Simulation summary

transition-state theory on ωB97M-V//r2SCAN+rVV10 gives the reaction O-[C3H9Si]* + HfI4 → O-HfI3* + [C3H9Si]I at a full inhibitor layer of (dimethylamino)trimethylsilane (bound by SiMe3(NMe2) + H* → SiC3H9* + C2H7N; 2.5 per nm²) on amorphous HfO₂ with 6.7 OH/nm² (1.19 nm² cell, gas at 10 Pa) (remark: not checked against measurements; from a constrained structure, not a true saddle; one patch of a glass that a learned potential made; with estimated vibrations) an Arrhenius activation energy of the reaction from the adsorbed state at 250 °C of 0.95 eV, a log10 of the forward rate constant from the adsorbed state (s⁻¹) at 250 °C of 4.0 and a log10 of the reaction probability at 250 °C of -0.8. transition-state theory on optB88-vdW//r2SCAN+rVV10 predicts that the reaction [CH3S]* + HfCl4 → Cl* + [CH3S]HfCl3 at a full inhibitor layer of methanethiol (bound by MeSH → CH3S* + ½ H2; 8.1 per nm²), less one molecule per cell, on bare W(110) (1.48 nm² cell, gas at 10 Pa) (remark: not checked against measurements; a lower path may exist; the reference layer relaxed to a lower form; with estimated vibrations) has an Arrhenius activation energy of the reaction from the adsorbed state at 250 °C of 1.34 eV, a log10 of the forward rate constant from the adsorbed state (s⁻¹) at 250 °C of -1.6 and a log10 of the reaction probability at 250 °C of -14.1. transition-state theory on r2SCAN+rVV10 gives the reaction O-H* + Ru(tmm)(CO)3 → O-Ru(CO)3(tmm·H)* (Ru(tmm)(CO)3 = tricarbonyl(trimethylenemethane)ruthenium) at a full inhibitor layer of butanoic acid (bound by nPrCOOH + OH* → C4H7O2* + H2O; 3.4 per nm²), less one molecule per cell, on amorphous SiO2 with 4.1 OH per nm² (1.45 nm² cell, gas at 10 Pa) (remark: not checked against measurements; an unconfirmed saddle; one patch of a glass that a learned potential made; the slab has a lower form; with estimated vibrations) an Arrhenius activation energy of the reaction from the adsorbed state at 250 °C of 1.00 eV, a log10 of the pre-exponential factor for the reaction from the adsorbed state in s⁻¹ at 250 °C of 12.1, a log10 of the forward rate constant from the adsorbed state (s⁻¹) at 250 °C of 2.5, a log10(k_−1/s⁻¹) for the reverse step at 250 °C of 2.3 and a base-10 logarithm of the per-site forward rate in s⁻¹ at 250 °C, assuming no reverse reaction of -6.0. transition-state theory on r2SCAN+rVV10 predicts that the reaction N-H* + SiH3Me → N-SiH2Me* + H2 (SiH3Me = methylsilane) on amorphous Si3N4 with 4.3 NH2 and 4.3 NH per nm² (1.16 nm² cell, gas at 10 Pa) (remark: this method missed its lab check on sticking probabilities; its edge-sharing tetrahedra may be unusually reactive; one patch of a glass that a learned potential made; the slab has a lower form) has an Arrhenius activation energy of the reaction from the adsorbed state at 250 °C of 1.29 eV, a log10 of the pre-exponential factor for the reaction from the adsorbed state in s⁻¹ at 250 °C of 10.6, a log10 of the forward rate constant from the adsorbed state (s⁻¹) at 250 °C of -1.9, a log10(k_−1/s⁻¹) for the reverse step at 250 °C of -8.4 and a log10 of the reaction probability at 250 °C of -14.8. transition-state theory on optB88-vdW//r2SCAN+rVV10 predicts that the reaction [CH3O3S]* + Ru(tmm)(CO)3 → [CH3O3S]Ru(tmm)(CO)2* + CO (Ru(tmm)(CO)3 = tricarbonyl(trimethylenemethane)ruthenium) at a full inhibitor layer of methanesulfonic acid (bound by MeSO3H → CH3SO3* + ½ H2; 5.7 per nm²), less one molecule per cell, on clean ruthenium (0001) surface (1.57 nm² cell, gas at 10 Pa) (remark: not checked against measurements; with estimated vibrations) has an Arrhenius activation energy of the reaction from the adsorbed state at 250 °C of 1.29 eV, a log10 of the forward rate constant from the adsorbed state (s⁻¹) at 250 °C of 0.1, a log10(k_−1/s⁻¹) for the reverse step at 250 °C of 7.5, an EA (Arrhenius) for volatile product desorption at 250 °C of 0.49 eV, a base-10 logarithm of the product desorption rate constant in s⁻¹ at 250 °C of 9.9 and a log10 of the reaction probability at 250 °C of -11.0. transition-state theory on optB88-vdW//r2SCAN+rVV10 predicts that the reaction [C6H6N]* + Mo(C6H6)2 → [C6H6N]Mo(C6H6)* + C6H6 at a full inhibitor layer of aniline (bound by aniline + OH* → C6H6N* + H2O; 4.5 per nm²), less one molecule per cell, on amorphous Al₂O₃ with 7.2 OH/nm² (1.11 nm² cell, gas at 10 Pa) (remark: not checked against measurements; from a constrained structure, not a true saddle; one patch of a glass that a learned potential made; the slab has a lower form; the true top may be higher; with estimated vibrations) has an Arrhenius activation energy of the reaction from the adsorbed state at 250 °C of 2.35 eV and a log10 of the forward rate constant from the adsorbed state (s⁻¹) at 250 °C of -9.1. transition-state theory on r2SCAN+rVV10 predicts that the reaction Mo(MeCp)(CO)2(NO) → O* + C8H7MoNO2* (Mo(MeCp)(CO)2(NO) = dicarbonyl(methylcyclopentadienyl)(nitrosyl)molybdenum) at a full inhibitor layer of acetylacetone (enol) (bound by Hacac → C5H7O2* + ½ H2; 3.3 per nm²) on clean molybdenum (110) surface (1.54 nm² cell, gas at 10 Pa) (remark: not checked against measurements; a higher saddle may lie on the way; the inhibitors move aside, over an unknown barrier; with estimated vibrations) has an Arrhenius activation energy of the reaction from the adsorbed state at 250 °C of 1.97 eV, a log10 of the pre-exponential factor for the reaction from the adsorbed state in s⁻¹ at 250 °C of 9.6, a log10 of the forward rate constant from the adsorbed state (s⁻¹) at 250 °C of -9.4 and a log10 of the reaction probability at 250 °C of -22.1. transition-state theory on rev-vdW-DF2//r2SCAN+rVV10 predicts that the reaction [C2F3O2]* + HfCp(NMe2)3 → NMe2* + [C2F3O2]Hf(C5H5)(NMe2)2* (HfCp(NMe2)3 = (cyclopentadienyl)tris(dimethylamido)hafnium) at a full inhibitor layer of CF3COOH (bound by CF3COOH → C2O2F3* + ½ H2; 6.1 per nm²) on clean copper (111) surface (1.48 nm² cell, gas at 10 Pa) (remark: not checked against measurements; a surface atom is drawn up, over an unknown barrier; an unconfirmed saddle; its electronic state is in doubt; the adsorbed precursor is ionized, so this holds only at about one per cell; with estimated vibrations) has an Arrhenius activation energy of the reaction from the adsorbed state at 250 °C of 2.05 eV, a log10 of the forward rate constant from the adsorbed state (s⁻¹) at 250 °C of -7.0 and a base-10 logarithm of the per-site forward rate in s⁻¹ at 250 °C, assuming no reverse reaction of -13.6. transition-state theory on ωB97M-V//r2SCAN+rVV10 predicts that the reaction O-H* + MoO2Cl2 → O-MoO2Cl* + HCl on amorphous WO₃ surface bearing 4.1 OH groups per square nanometer, a model of the native oxide on W metal (1.46 nm² cell, gas at 10 Pa) (remark: r2SCAN+rVV10 missed its lab check on sticking probabilities; a lower path may exist; one patch of a glass that a learned potential made; other bonds change too) has an Arrhenius activation energy of the reaction from the adsorbed state at 250 °C of 0.52 eV, a log10 of the forward rate constant from the adsorbed state (s⁻¹) at 250 °C of 7.0, a log10(k_−1/s⁻¹) for the reverse step at 250 °C of 10.7 and a log10 of the reaction probability at 250 °C of -3.1. transition-state theory on rev-vdW-DF2//r2SCAN+rVV10 predicts that the reaction W(CO)6 → W(CO)5* + CO* at a full inhibitor layer of butanethiol (bound by BuSH → C4H9S* + ½ H2; 5.6 per nm²), less one molecule per cell, on clean TiN(100) surface (1.78 nm² cell, gas at 10 Pa) (remark: not checked against measurements; a structure isn't fully relaxed; an unconfirmed saddle; the reference layer relaxed to a lower form; with estimated vibrations) has an Arrhenius activation energy of the reaction from the adsorbed state at 250 °C of 3.00 eV, a log10 of the forward rate constant from the adsorbed state (s⁻¹) at 250 °C of -18.1 and a base-10 logarithm of the per-site forward rate in s⁻¹ at 250 °C, assuming no reverse reaction of -28.0. transition-state theory on r2SCAN+rVV10 gives the reaction HfCl4 → HfCl3* + Cl* at a full inhibitor layer of acetylacetone (enol) (bound by Hacac → C5H7O2* + ½ H2; 2.4 per nm²), less one molecule per cell, on clean platinum (111) surface (1.67 nm² cell, gas at 10 Pa) (remark: not checked against measurements; from a constrained structure, not a true saddle; with estimated vibrations) an Arrhenius activation energy of the reaction from the adsorbed state at 250 °C of 0.41 eV, a log10 of the pre-exponential factor for the reaction from the adsorbed state in s⁻¹ at 250 °C of 13.1, a log10 of the forward rate constant from the adsorbed state (s⁻¹) at 250 °C of 9.2, a log10(k_−1/s⁻¹) for the reverse step at 250 °C of 11.5 and a base-10 logarithm of the per-site forward rate in s⁻¹ at 250 °C, assuming no reverse reaction of 4.1. transition-state theory on r2SCAN+rVV10 predicts that the reaction Hf(NMe2)4 → Hf(NMe2)3* + NMe2* (Hf(NMe2)4 = tetrakis(dimethylamido)hafnium) at a full inhibitor layer of trimethoxy(propyl)silane (bound by Si(nPr)(OMe)3 → SiC5H13O2* + CH3O*; 1.3 per nm²), less one molecule per cell, on bare C54 TiSi₂(001) surface (1.57 nm² cell, gas at 10 Pa) (remark: not checked against measurements; the slab has a lower form; with estimated vibrations) has an Arrhenius activation energy of the reaction from the adsorbed state at 250 °C of 0.75 eV, a log10 of the pre-exponential factor for the reaction from the adsorbed state in s⁻¹ at 250 °C of 13.1, a log10 of the forward rate constant from the adsorbed state (s⁻¹) at 250 °C of 5.9, a log10(k_−1/s⁻¹) for the reverse step at 250 °C of 7.6 and a base-10 logarithm of the per-site forward rate in s⁻¹ at 250 °C, assuming no reverse reaction of 4.1.